Simulation summary

film of BaSnF6(10-10) [R-3] on Sr3GeO(010) [Pnma] by r²SCAN+rVV10 => interface separation energy 2.70 J/m², shortest distance across the interface 2.33 angstrom, dipole potential step across the interface 2.41 eV
film of Rh(001) on zircon-type ZrSiO4(100) by r²SCAN+rVV10 => interface spacing 1.90 angstrom
AlInAs2(112) [P-4m2] [zincblende (110)]/AlAs(110) [F-43m] interface by r²SCAN+rVV10 with HSE06 band edges (remark: not checked against measurements) => VBO (film − the substrate) 0.43 eV, CBO (film − the substrate) -0.15 eV
ZrSiSe(001) [P4/nmm]/Sc2S3(001) [Fddd] stack by r²SCAN+rVV10 with HSE06 band edges (remark: this method failed a lab check: a barrier's change between two metals on one substrate) => electron barrier height 0.94 eV, hole barrier height 0.99 eV
film of AlGaN2(010) [Pmc2_1] [wurtzite (10-10)] on Ca3BiN(100) [Pm-3m] by r²SCAN+rVV10 => interface separation energy 1.57 J/m², shortest distance across the interface 1.87 angstrom, dipole potential step across the interface 0.58 eV
β-Ga2O3/β-Al0.75Ga1.25O3 on β-Al0.75In0.25GaO3(010) by a dielectric-dependent hybrid + SOC (remark: this method failed a lab check: barrier for holes) => VBO (first layer − the second layer) -0.017 eV
Si/Ge0.34375Si0.65625 heterostructure (substrate: Ge0.34375Si0.65625(110)) by HSE06 + SOC => CBO (second layer − the first layer) 0.198 eV, VBO (first layer − the second layer) -0.201 eV, computed Eg(first layer) 1.023 eV, computed Eg(second layer) 1.020 eV
bilayer TiBr2 by r²SCAN+rVV10 => separation work 0.203 J/m², shear stiffness 11.1 GPa/nm, z_min(upper-layer nuclei) − z_max(lower-layer nuclei) 3.195 angstrom
interface between Pt2Ge and InAlP2(001) by r²SCAN with HSE06 band edges (remark: this method failed a lab check: a barrier's change between two contacts on one III–V crystal; this method failed a lab check: a barrier's change between two nitrides or other such compounds on Si or Ge) => electron barrier height 0.94 eV, hole barrier height 1.30 eV
LaSc0.75Al0.25O3/Ca0.5Ba0.5HfO3 heterostructure (substrate: Ca0.5Ba0.5HfO3(001)) by a dielectric-dependent hybrid + SOC (remark: this method failed a lab check: barrier for electrons) => CBO (second layer − the first layer) -0.734 eV
ScIr on SiGe(001) by r²SCAN => specific interfacial energy 0.61 J/m²
interface between YPd3 and GaAs(001) by r²SCAN => specific interfacial energy 0.24 J/m²
InAs/In0.1875Al0.8125As0.1875Sb0.8125 heterostructure (substrate: GaSb(001)) by HSE06 + SOC => CBO (second layer − the first layer) 1.398 eV, VBO (first layer − the second layer) -0.204 eV, computed Eg(first layer) 0.263 eV, computed Eg(second layer) 1.457 eV
a-La0.6Ga0.4O1.5 on a ML WS2 substrate by r²SCAN with hybrid band edges (remark: a learned potential made the glass; this method failed its lab check) => CBO (insulator relative to the semiconductor) 2.59 eV, VBO (hole barrier) 0.679 eV
Pnma NiSi(011) on P-3m1 AgScSe2(10-10) by r²SCAN+rVV10 with HSE06 band edges (remark: this method failed a lab check: a barrier's change between two metals on one substrate) => electron barrier height 0.82 eV, hole barrier height 0.53 eV
interface between Gd and SiGe(001) by r²SCAN => specific interfacial energy -2.63 J/m²
InAs/AlSb0.5625As0.4375 heterostructure (substrate: GaSb(001)) by HSE06 + SOC => CBO (second layer − the first layer) 1.089 eV, VBO (first layer − the second layer) -0.049 eV, computed Eg(first layer) 0.263 eV, computed Eg(second layer) 1.303 eV
Pm-3m BaZrO3(100) on I-42d MgGeP2(001) by r²SCAN+rVV10 with HSE06 band edges => VBO (film − the substrate) -3.01 eV, CBO (film − the substrate) -0.42 eV
film of TiSi(110) [Pnma] on Si(100) [Fd-3m] by r²SCAN+rVV10 (remark: this method failed a lab check: work of separation) => interface separation energy 2.07 J/m²
film of Ca(111) on N-terminated ε-Fe2N-type Ta2N(11−21) by r²SCAN+rVV10 => work of interfacial separation per unit area 1.83 J/m², adhesion energy Wad (capped at twice the metal's surface energy) 1.12 J/m², angle of contact 0 °, interface spacing 1.54 angstrom
amorphous SiO2/largely crystalline HfO2 stack with an Ta–Mo oxide layer, 75% Ta and 25% Mo by r²SCAN (remark: a learned potential made the glass) => threshold voltage shift ΔVth -0.332 V, Δt (thickness added to the stack) 3.626 angstrom, energy per cation with respect to the bulk crystalline oxide 0.111 eV
BiAlO3/Ag0.5Na0.5SbO3 heterostructure (substrate: Ag0.5Na0.5SbO3(001)) by a dielectric-dependent hybrid + SOC => VBO (first layer − the second layer) -0.137 eV, computed Eg(first layer) 2.872 eV, computed Eg(second layer) 1.638 eV
film of Cr3C(001) [Pnma] on CaCrO4(110) [I4_1/amd] by r²SCAN+rVV10 (remark: this method failed a lab check: work of separation) => interface separation energy 2.68 J/m²
film of Co(0001) on monoclinic tungsten trioxide-type WO3(001) by r²SCAN+rVV10 => interface spacing 1.40 angstrom
film of Sc2O2S(0001) [P6_3/mmc] on Al2O3(0001) [R-3c] by r²SCAN+rVV10 => interface separation energy 1.40 J/m², shortest distance across the interface 1.81 angstrom, dipole potential step across the interface -0.79 eV
film of RbNdSe2(10-14) [R-3m] on PbTiO3(100) [P4mm] by r²SCAN+rVV10 => interface separation energy 0.77 J/m², shortest distance across the interface 2.50 angstrom, dipole potential step across the interface 0.23 eV
interface between NiGe and Si(001) by r²SCAN => specific interfacial energy 0.81 J/m²
TiB on GaSb(001) by r²SCAN with HSE06 band edges (remark: this method failed its lab check) => electron barrier height 0.35 eV, hole barrier height 0.19 eV
interface between Pt3Si and In2AsP(001) by r²SCAN => specific interfacial energy 0.68 J/m²
film of LaPd3(111) [Pm-3m] on GeSb2Te4(0001) [R-3m] by r²SCAN+rVV10 => shortest distance across the interface 2.66 angstrom, dipole potential step across the interface -1.24 eV
Al in place of Si at the interface of TiN(111) on 4H-SiC(0001), 3.05×10¹⁴ per cm² by r²SCAN (remark: the Fermi level reaches a band edge; an idealized interface; this method failed its lab check on Si and Ge) => n-type SBH modulation by the interfacial dopant, relative to the undoped contact 0.94 eV
MoO2(010) [P2_1/c]/YScO3(110) [Pnma] stack by r²SCAN+rVV10 with HSE06 band edges (remark: this method failed a lab check: a barrier's change between two metals on one substrate) => electron barrier height 3.35 eV, hole barrier height 2.96 eV